Crystal & Space group & System & Method & Result & measured \\
\hline
LaIn$_{2}$ & Imma & - & r2SCAN & density of states within about 0.2 eV of the Fermi level 0.710 states/eV per atom & - \\
YAl2N3 & P3m1 & - & PBEsol & formation energy -1.30 eV per atom & - \\
MoSSe & P3m1 & (0001) biaxial strain, ε$_{∥}$ = +1.5%, ε$_{⊥}$ = 0 & PBE+D3(BJ) & mean distance to the nearest neighbour 2.465 Å; shortest distance from S to its first shell of neighbours 2.416 Å; longest distance from S to its first shell of neighbours 2.427 Å & - \\
CoNi$_{3}$Si$_{8}$ & Pmmm & ε_[001] = +1.2%, uniaxial & MACE-MPA-0 (machine-learned potential) & energy relative to the unstrained cell 0.983 meV/atom; uniaxial stress, positive in tension 1.974 GPa & - \\
In3AsSb2 & Imm2 & - & PBE+D3(BJ) & volume 32.4 Å³ per atom & - \\
alpha-Ta & - & - & PBE & bulk modulus 194 GPa & bulk modulus 196.3 GPa (bcc, polycrystal, 298 K) \\
Ti$_{2}$TaNi$_{2}$PdGe$_{3}$ & Amm2 & -0.75% (001) biaxial strain & SevenNet-l3i5 (machine-learned potential) & energy relative to the unstrained cell 1.306 meV/atom; mean in-plane stress, positive in tension -1.922 GPa & - \\
In2SeS & R3m & - & PET-MAD-S 1.6+D3(BJ) (machine-learned potential) & shear modulus (Hill average) 16.26 GPa; Young's modulus (Hill average) 41.48 GPa; elastic constant C11 74.59 GPa; elastic constant C12 26.21 GPa; elastic constant C13 13.56 GPa; elastic constant C33 39.39 GPa & - \\